Computed values

hexagonal La₂O₃ (space group #164), Hf_La–V_La center, charge state -2, at the O site coordinated by 4 La at 2.37–2.45 Å by r²SCAN (remark: such values missed their lab check, which had only other elements) → La 3d initial-state CLS (binding-energy scale, perfect-crystal reference) of one atom at a distance of 5.9 Å from the defect centre -0.44 eV